Computed values

[DFT-r2SCAN] Ca3In2 (P42/mnm): average Bader charge of Ca = 1.21 e, average Bader charge of In = -1.81 e
[DFT-r2SCAN] YPd2Zn2 (P21/m): average Bader charge of Y = 1.77 e, average Bader charge of Pd = -0.96 e, average Bader charge of Zn = 0.08 e
[r²SCAN+rVV10] PdAuBi4 (No. 14): average Bader charge of Pd = -0.54 e, average Bader charge of Au = -0.69 e, average Bader charge of Bi = 0.31 e
[r²SCAN+rVV10] BaMg2Sb2 (P-3m1): average Bader charge of Ba = 1.33 e, average Bader charge of Mg = 1.55 e, average Bader charge of Sb = -2.21 e
[DFT-r2SCAN] MnRu4Al3 (No. 123): average Bader charge of Mn = 0.73 e, average Bader charge of Ru = -1.71 e, average Bader charge of Al = 2.04 e
[DFT-r2SCAN] Y3Pt2AuIn3 (No. 189): average Bader charge of Y = 1.74 e, average Bader charge of Pt = -1.90 e, average Bader charge of Au = -1.40 e, average Bader charge of In = 0.00 e
[r²SCAN+U] CoTiF6 (R-3): average Bader charge of Co = 1.62 e, average Bader charge of Ti = 2.60 e, average Bader charge of F = -0.70 e
[DFT-r2SCAN] Ag3GeF6 (No. 58): average Bader charge of Ag = 0.57 e, average Bader charge of Ge = 2.77 e, average Bader charge of F = -0.75 e
[DFT-r2SCAN] Sc2CuN (No. 63): average Bader charge of Sc = 1.62 e, average Bader charge of Cu = -1.28 e, average Bader charge of N = -1.95 e
[DFT-r2SCAN] Ag3SiF7 (Cm): average Bader charge of Ag = 0.79 e, average Bader charge of Si = 3.41 e, average Bader charge of F = -0.83 e
[r²SCAN+rVV10] Ba2Rh (No. 164): average Bader charge of Ba = 0.84 e, average Bader charge of Rh = -1.68 e
[DFT-r2SCAN] Sr2Pd3Ga4Sn (No. 115): average Bader charge of Sr = 1.40 e, average Bader charge of Pd = -0.95 e, average Bader charge of Ga = 0.06 e, average Bader charge of Sn = -0.16 e